Computed values

compound, symmetry, system, theory, result
rhombohedral Cd₂RuCl₆, R-3, -, r2SCAN+rVV10, net magnetic moment μ 0.00 Bohr magnetons per atom
cubic Sc₆V₂₁C₂₆, Fm-3m, -, r2SCAN meta-GGA, calculated density 5.36 g/cc; E_hull (compound itself excluded from the hull) 99 meV per atom; cohesive energy per atom 6.58 eV/atom; density of states at the Fermi energy 0.43 per eV per atom
orthorhombic SiAsSe, Pnna, -, r2SCAN+rVV10, shear modulus 19 GPa; Young's modulus (Y) 48 GPa
monoclinic Fe₆O₇, C2, -, r2SCAN+U+rVV10, ΔE_f -1.47 eV/atom
tetragonal V₄O₅, I4/m, -, HSE06 hybrid DFT, net magnetic moment μ 0.00 Bohr magnetons per atom
rhombohedral Ti₆VZn₃Ga₆Al₁₂, R-3, -, r2SCAN meta-GGA, cell volume per atom 15.1 Å3/atom
rhombohedral ordered ScTe₀.₅Se₀.₅, R3m, -, r2SCAN meta-GGA, compression modulus 78 GPa
trigonal SrCa₂PSI, P3m1, (01-13)-oriented surface, r2SCAN meta-GGA, surface energy σ 0.46 J/m²
hexagonal ordered Mg₀.₅Cd₀.₅Ti₁₈Si₈N₉, P-6m2, -, r2SCAN meta-GGA, calculated density 4.76 g/cc; cohesive energy per atom 5.89 eV/atom; density of states at the Fermi energy 0.377 per eV per atom
CsLiCu2Si4O12, C2/m, (001) surface, r2SCAN+U, surface energy σ 0.28 J/m²
trigonal Pt₄Ag₃Au₅, P-3m1, -, r2SCAN meta-GGA, cell volume per atom 16.6 Å3/atom
Sc3HfN, R-3m, -, r2SCAN meta-GGA, calculated density 5.75 g/cc; E_hull (compound itself excluded from the hull) 23 meV per atom; cohesive energy per atom 5.51 eV/atom; density of states at the Fermi energy 0.62 per eV per atom